NaLa2TaS3O3 [Pc] was studied in r²SCAN (remark: doubtful: the cell and its end members may not have kept one structure), where its NaLa2TaO6–NaLa2TaS6 mixing energy (P21/c endmembers as reference) equals 36.50 meV atom⁻¹.